Calculated properties

DFT (PBEsol) run on FeCuSbAsS6 in R3, no. 146 finished: V/N = 18.5 Å^3/atom